First-principles data

CaZn2WN4 (Pmn21) | DFT (r2SCAN) | rms displacement along one axis at 298 K (Ca) 0.095 Å | rms displacement along one axis at 298 K (Zn) 0.083 Å | rms displacement along one axis at 298 K (W) 0.062 Å | rms displacement along one axis at 298 K (N) 0.084 Å
Ba2Bi2O2S3 (C2/m) | r²SCAN+rVV10 | rms displacement along one axis at 298 K (Ba) 0.098 Å | rms displacement along one axis at 298 K (Bi) 0.101 Å | rms displacement along one axis at 298 K (O) 0.103 Å | rms displacement along one axis at 298 K (S) 0.114 Å
ScGa(BO3)2 (R-3) | DFT (r2SCAN) | rms displacement along one axis at 298 K (Sc) 0.064 Å | rms displacement along one axis at 298 K (Ga) 0.060 Å | rms displacement along one axis at 298 K (B) 0.064 Å | rms displacement along one axis at 298 K (O) 0.070 Å
Ca3Al3N5 (P-1) | DFT (r2SCAN) | rms displacement along one axis at 298 K (Ca) 0.089 Å | rms displacement along one axis at 298 K (Al) 0.064 Å | rms displacement along one axis at 298 K (N) 0.080 Å
wadsleyite (Mg2SiO4) (Imma) | DFT (r2SCAN) | rms displacement along one axis at 298 K (Mg) 0.065 Å | rms displacement along one axis at 298 K (Si) 0.053 Å | rms displacement along one axis at 298 K (O) 0.064 Å
Ag3NbTe2S2 (Cmm2) | r²SCAN+rVV10 | rms displacement along one axis at 298 K (Ag) 0.166 Å | rms displacement along one axis at 298 K (Nb) 0.104 Å | rms displacement along one axis at 298 K (Te) 0.139 Å | rms displacement along one axis at 298 K (S) 0.134 Å
Rb6Si2O7 (P21/c) | DFT (r2SCAN) | rms displacement along one axis at 298 K (Rb) 0.129 Å | rms displacement along one axis at 298 K (Si) 0.091 Å | rms displacement along one axis at 298 K (O) 0.131 Å
Ba6ZrO8 (Fm-3m) | DFT (r2SCAN) | rms displacement along one axis at 298 K (Ba) 0.106 Å | rms displacement along one axis at 298 K (Zr) 0.068 Å | rms displacement along one axis at 298 K (O) 0.098 Å
BaRh2Ge4S6 (Pbca) | DFT (r2SCAN) | rms displacement along one axis at 298 K (Ba) 0.103 Å | rms displacement along one axis at 298 K (Rh) 0.060 Å | rms displacement along one axis at 298 K (Ge) 0.075 Å | rms displacement along one axis at 298 K (S) 0.082 Å
KH2PO2 (C2/c) | DFT (r2SCAN) | rms displacement along one axis at 298 K (K) 0.161 Å | rms displacement along one axis at 298 K (H) 0.275 Å | rms displacement along one axis at 298 K (P) 0.161 Å | rms displacement along one axis at 298 K (O) 0.180 Å
SrCa2Bi2 (P-3m1) | r²SCAN+rVV10 | rms displacement along one axis at 298 K (Sr) 0.123 Å | rms displacement along one axis at 298 K (Ca) 0.122 Å | rms displacement along one axis at 298 K (Bi) 0.114 Å
Co5B16 (Pmma) | DFT (r2SCAN) | rms displacement along one axis at 298 K (Co) 0.055 Å | rms displacement along one axis at 298 K (B) 0.062 Å
RbDy(SO4)2 (Pnna) | DFT (r2SCAN) | rms displacement along one axis at 298 K (Rb) 0.134 Å | rms displacement along one axis at 298 K (Dy) 0.086 Å | rms displacement along one axis at 298 K (S) 0.084 Å | rms displacement along one axis at 298 K (O) 0.105 Å
sarcopside-type Fe3(PO4)2 | r²SCAN+U | rms displacement along one axis at 298 K (Fe) 0.082 Å | rms displacement along one axis at 298 K (P) 0.070 Å | rms displacement along one axis at 298 K (O) 0.089 Å
Sr3CaRhO6 (R-3c) | DFT (r2SCAN) | rms displacement along one axis at 298 K (Sr) 0.076 Å | rms displacement along one axis at 298 K (Ca) 0.073 Å | rms displacement along one axis at 298 K (Rh) 0.057 Å | rms displacement along one axis at 298 K (O) 0.082 Å
Ca5GeSe6 (C2/m) | r²SCAN+rVV10 | rms displacement along one axis at 298 K (Ca) 0.098 Å | rms displacement along one axis at 298 K (Ge) 0.144 Å | rms displacement along one axis at 298 K (Se) 0.095 Å
Sr2InMoO6 (P21/c) | r²SCAN+U | rms displacement along one axis at 298 K (Sr) 0.087 Å | rms displacement along one axis at 298 K (In) 0.061 Å | rms displacement along one axis at 298 K (Mo) 0.057 Å | rms displacement along one axis at 298 K (O) 0.091 Å
Zr3N4 (R-3m) | DFT (r2SCAN) | rms displacement along one axis at 298 K (Zr) 0.069 Å | rms displacement along one axis at 298 K (N) 0.074 Å
MgCrO4 (Cmcm) | DFT (r2SCAN) | rms displacement along one axis at 298 K (Mg) 0.084 Å | rms displacement along one axis at 298 K (Cr) 0.071 Å | rms displacement along one axis at 298 K (O) 0.094 Å
YbOCl (R-3m) | r²SCAN+rVV10 | rms displacement along one axis at 298 K (Yb) 0.074 Å | rms displacement along one axis at 298 K (O) 0.081 Å | rms displacement along one axis at 298 K (Cl) 0.095 Å
La2Te2S (Cmc21) | r²SCAN+rVV10 | rms displacement along one axis at 298 K (La) 0.101 Å | rms displacement along one axis at 298 K (Te) 0.108 Å | rms displacement along one axis at 298 K (S) 0.100 Å
orthorhombic perovskite TmFeO3 | r²SCAN+U | rms displacement along one axis at 298 K (Tm) 0.068 Å | rms displacement along one axis at 298 K (Fe) 0.062 Å | rms displacement along one axis at 298 K (O) 0.075 Å
alpha-CrPO4-type SrCo2Fe(PO4)3 | r²SCAN+U | rms displacement along one axis at 298 K (Sr) 0.091 Å | rms displacement along one axis at 298 K (Co) 0.075 Å | rms displacement along one axis at 298 K (Fe) 0.066 Å | rms displacement along one axis at 298 K (P) 0.064 Å | rms displacement along one axis at 298 K (O) 0.083 Å
SnO (Pmn21) | r²SCAN+rVV10 | rms displacement along one axis at 298 K (Sn) 0.117 Å | rms displacement along one axis at 298 K (O) 0.124 Å
ZnIrAsO6 (P-31c) | DFT (r2SCAN) | rms displacement along one axis at 298 K (Zn) 0.084 Å | rms displacement along one axis at 298 K (Ir) 0.056 Å | rms displacement along one axis at 298 K (As) 0.065 Å | rms displacement along one axis at 298 K (O) 0.073 Å
brownmillerite Sr2In2O5 (Ima2) | DFT (r2SCAN) | rms displacement along one axis at 298 K (Sr) 0.089 Å | rms displacement along one axis at 298 K (In) 0.075 Å | rms displacement along one axis at 298 K (O) 0.100 Å
Ca2ZnMoO6 (R3) | DFT (r2SCAN) | rms displacement along one axis at 298 K (Ca) 0.095 Å | rms displacement along one axis at 298 K (Zn) 0.082 Å | rms displacement along one axis at 298 K (Mo) 0.067 Å | rms displacement along one axis at 298 K (O) 0.093 Å
TiPtSi (Pnma) | DFT (r2SCAN) | rms displacement along one axis at 298 K (Ti) 0.066 Å | rms displacement along one axis at 298 K (Pt) 0.060 Å | rms displacement along one axis at 298 K (Si) 0.064 Å
Na3AlF6 (P21/c) | DFT (r2SCAN) | rms displacement along one axis at 298 K (Na) 0.121 Å | rms displacement along one axis at 298 K (Al) 0.083 Å | rms displacement along one axis at 298 K (F) 0.119 Å
BaMn(PO4)F2 (P21/c) | r²SCAN+U | rms displacement along one axis at 298 K (Ba) 0.099 Å | rms displacement along one axis at 298 K (Mn) 0.078 Å | rms displacement along one axis at 298 K (P) 0.081 Å | rms displacement along one axis at 298 K (O) 0.108 Å | rms displacement along one axis at 298 K (F) 0.114 Å
Al2MoO6 (P42/mnm) | DFT (r2SCAN) | rms displacement along one axis at 298 K (Al) 0.063 Å | rms displacement along one axis at 298 K (Mo) 0.054 Å | rms displacement along one axis at 298 K (O) 0.065 Å
Mn3Sn2 (Pnma) | DFT (r2SCAN) | rms displacement along one axis at 298 K (Mn) 0.086 Å | rms displacement along one axis at 298 K (Sn) 0.089 Å